Calculated properties

Compound & Symmetry & Functional & Remark & Cell volume per atom [Å3/atom] \\
\hline
InTi$_{6}$Sb$_{2}$ & P$\bar{6}$2m & SevenNet-l3i5 (machine-learned potential) & doubtful: it relaxed to a cell whose proportions differ from the given one's by over 8% & 18.9 \\